Computed values

formula, symmetry, system, method, remark, result
reaction CH* → C* + H* on Si-terminated tetragonal WSi2(112) precovered with 4.8 F per nm², -, slab cell with a surface area of 1.24 nm², harmonic transition-state theory on optB88-vdW//rev-vdW-DF2, the same calculation in rev-vdW-DF2 missed its lab check on clean surfaces' barriers; the surface itself rearranges, lg(k_fwd/s⁻¹) at 200 °C -4.8; lg(k_fwd/s⁻¹) at 300 °C -1.6; lg(k_fwd/s⁻¹) at 400 °C 0.7; log10 of the reverse reaction rate per site in s⁻¹ at unit coverages and 300 °C 7.5
substitutional Mn on the Al sublattice at the Σ11 (113)[1-10] symmetric tilt boundary in L12 Al3Sc, -, solute coverage 1.81 atoms/nm², LDA + Landauer transport, the same calculation in r2SCAN missed its lab check on pure metals' clean boundaries; the functionals differ widely on the added resistance; what a magnetic solute adds depends strongly on the functional; may not be converged, segregation-induced change in GB specific resistance 0.090 fΩ m²; RA product 1.80 fΩ m²; 1 − T̄ (T̄ = mean electron transmission probability) 50.8 %; Landauer conductance divided by cross-sectional area 0.2824 ×10¹⁵ S/m²
a single Re adatom on bare MgO(100), -, -, r²SCAN+rVV10, -, "shortest adatom–O bond length at the global-minimum site 1.89 Å; height above the topmost atom of the clean surface at the most stable adsorption site 1.95 Å; Bader charge in the ground-state adsorption site -0.27 e; absolute value of the Hirshfeld-projected spin moment on the adatom, most stable site 2.78 μB"
the aqueous cleavage of the Si-N bond of Si(OH)3-NH2 (a cluster model of silicon nitride) by HF2⁻, -, "2 further explicit waters, etchant at 1 mol/L, associative path", r²SCAN-D4/SMD//B3LYP-D4, this method missed its lab check; ωB97M-V's Si-N barriers are far below those from measured etch rates, Gibbs free energy barrier at 25 °C (largest rise from the reactants or any preceding minimum) 30.5 kJ/mol; log10 of the pseudo-first-order Eyring rate constant per bond in s⁻¹ at 25 °C and 1 mol/L etchant 7.5
thermal ALD of Ru on Ru(10-11) using Ru(acac)2(CO)2 and NH3, -, "doses: 10 Pa for 2 s then 100 Pa for 10 s, with 5 s purges, acac: acetylacetonate", a mean-field microkinetic model on rev-vdW-DF2 (worse than guessing on published processes), "this model missed its lab check; the precursor already loosens a ligand as it lands; the model has no sink for the precursor's carbon, so any that stays limits growth; no growth of Ru, with solid C favoured; that may be false, as this functional puts deposition too far uphill", net Ru growth per cycle at 100 °C 0.00 atoms/nm²; net Ru growth per cycle at 200 °C 0.00 atoms/nm²; net Ru growth per cycle at 300 °C 0.045 atoms/nm²
cobalt disilicide (CoSi2), "Fm-3m, cubic", "C atoms randomly occupying interstitial sites, defect-to-lattice-site ratio 12.1:100, initialized at the site selected by a machine-learned force field", GGA-PBEsol, "the interstitials may not be on their most stable site; the lattice partly rebuilt itself on relaxing; a cell changed shape, which a film might not allow; not fully relaxed", "energy change per interstitial when started instead near Co sites, with those Co atoms pushed between the sites 0.08 eV; energy change per interstitial when started instead from the DFT-search site -0.20 eV"
zinc-blende gallium arsenide, "F-43m, cubic", "Zn_{Ga} center, energetically preferred configuration in each charge state", r²SCAN, -, "triply degenerate eigenvalue of the elastic dipole tensor (q = -1, E_F = E_v, > 0 for dilatation of the crystal) -0.6 eV"
amorphous SiO2 with 4.1 OH/nm², -, "band of the antisymmetric Si-O stretch of OH bonded to Si (mixed with the Si-O stretch of O bonded to Hf and Si; 2 modes per cell) at the reacting site before the step O-H* + (O)2Hf(NEtMe)2* → (O)3Hf(NEtMe)* + HNEtMe (earlier: Hf(NEtMe)4 binds at O-H and loses NEtMe as HNEtMe, then the grafted group loses NEtMe as HNEtMe to another O-H), 1.5 nm² per periodic cell", r²SCAN+rVV10, "not checked against measurements; one small patch, and a learned potential made the glass", surface-normal component of the infrared intensity per cell 370 km/mol
molybdenum monocarbide (MoC), "P-6m2, hexagonal", "vacancy-mediated migration of In, on the Mo sublattice, in a pair with one Mo vacancy", optB86b-vdW on r²SCAN geometries, not checked against measurements; activation energies built on it missed their lab check, "in-plane migration barrier, (001) plane 3.75 eV; upper-bound activation energy for migration in three dimensions 3.85 eV; energy of the highest solute–vacancy exchange transition state above the lowest-energy solute–vacancy pair 1.89 eV"
the gas-phase reaction Ru(Me-amd)3 + H2O → Ru(OH)(Me-amd)2 + HMe-amd, -, "Me-amd: N,N'-dimethylacetamidinato", transition-state theory on PBE0-D3(BJ), not checked against measurements; the saddle lies below the separated products; the barrier from the reactants' complex may be much higher, "log10(k′/s⁻¹), with k′ the pseudo-first-order rate constant at 100 Pa co-reactant and 200 °C -1.1; log10(k′/s⁻¹), with k′ the pseudo-first-order rate constant at 100 Pa co-reactant and 300 °C 0.4; log10(k′/s⁻¹), with k′ the pseudo-first-order rate constant at 100 Pa co-reactant and 400 °C 0.8"
"Al2O3(1-102) (α phase, clean surface)", -, "etch step *AlCl2 + HCl(g) → *AlCl2-Cl + H (on 1 Cl) (HCl splitting its H-Cl bond; once the site has reacted with 2 HCl), A_cell = 1.22 nm²", r²SCAN+rVV10, not checked against measurements; a lower path may exist, barrier height ΔE‡ above the adsorbed pre-reaction complex 0.78 eV; saddle-point energy relative to the separated-reactant asymptote 0.04 eV
"MFM capacitor at 0 V (ferroelectric: Pca21 Hf0.5Zr0.5O2 (111), both electrodes: Ir (111))", -, "6 cation planes thick, ordered alloy, fcc Ir strained to fit the film, abrupt single-domain model, polarization counted from cubic fluorite, polarized from bottom to top, with one O vacancy just under cation plane 3 from the bottom (by its place in the cubic fluorite), on a site that is fourfold in the bulk, one per 45 Å², neutral cell, planes counted from the interface that the polarization points away from", r²SCAN+rVV10, not checked against measurements, DOS(E_F) of cation plane 1 0.068 per eV per cation; DOS(E_F) of cation plane 2 0.0033 per eV per cation; DOS(E_F) of cation plane 3 0.00023 per eV per cation; DOS(E_F) of cation plane 4 0.00024 per eV per cation; DOS(E_F) of cation plane 5 0.0039 per eV per cation; DOS(E_F) of cation plane 6 0.071 per eV per cation